Formula	Symmetry	System	Theory	Remark	γ<sub>surf</sub> [J m⁻²]
Ag8Sn3VTe4S8	Fmm2	(113) surface	r2SCAN+rVV10	-	0.46
AlFe<sub>3</sub>Sc<sub>2</sub> (0001) surface	P6<sub>3</sub>/mmc, no. 194	-	r²SCAN	-	1.99
Na2BSO4F3	P-1	(001) surface	r2SCAN+rVV10	-	0.36
Heusler AlTiCo<sub>2</sub> (331) surface	-	-	r²SCAN	-	2.79
La<sub>3</sub>Si<sub>2</sub>O (100) surface	Cmmm, no. 65	-	r2SCAN+rVV10	-	0.76
CuMg2InSe4	I-42m	(211) surface	r²SCAN	-	0.59
GaCdSbTe (01-18) surface	R3m, no. 160	-	r2SCAN+rVV10	-	0.49
TiP<sub>2</sub>S<sub>6</sub> (100) surface	Fdd2, no. 43	-	r2SCAN+rVV10	-	0.27
Bi<sub>2</sub>La<sub>4</sub>Te (112) surface	I-42d, no. 122	-	r²SCAN	-	0.79
orthorhombic zinc silicon nitride (110) surface	-	-	r2SCAN+rVV10	may be polar	2.57
Ba2BiIrO6	R-3	(10-14) surface	r²SCAN	-	0.67
SnMg<sub>2</sub>GeN<sub>4</sub> (110) surface	Pc, no. 7	-	r2SCAN+rVV10	may be polar	2.11
Zn<sub>4</sub>CdSe<sub>5</sub> (101) surface	I-4m2, no. 119	-	r²SCAN	-	0.48
β-V<sub>2</sub>O<sub>5</sub>P (001) surface	I4<sub>1</sub>/amd, no. 141	-	r²SCAN	-	1.22
Ca<sub>2</sub>SrP<sub>2</sub> (10-11) surface	P-3m1, no. 164	-	r²SCAN	-	0.57
Ga<sub>3</sub>Cu<sub>2</sub>Y (010) surface	C2/m, no. 12	-	r2SCAN+rVV10	-	1.52